Computed values

compound & space group & system & theory & remark & magnetic moment per atom [μB per atom] \\
\hline
trigonal MnNbAs$_2$ & P-3m1 & -2% biaxial strain parallel to (0001) & r2SCAN & - & 0.6 \\
RbVO2 & P4/mmm & - & SCAN & - & 0.5 \\
tetragonal TiVO$_4$ & P-42$_1$m & uniaxially strained by +1.5% along [110] & PBEsol & - & 0.2 \\
orthorhombic MnNbC$_2$ & Amm2 & - & PBE & - & 0.2 \\
rhombohedral RhCo$_3$ & R-3m & - & PW91 & - & 1.4 \\
rhombohedral SbFeO$_3$ & R3c & - & r²SCAN+rVV10 & not the ground state & 1.0 \\
rhombohedral CaMn$_4$O$_8$ & R-3m & -0.5% biaxial strain parallel to (0001) & PBEsol & - & 0.8 \\
rhombohedral Ni$_2$HfTiO$_6$ & R3 & -1.6% biaxial strain parallel to (0001) & r2SCAN & - & 0.4 \\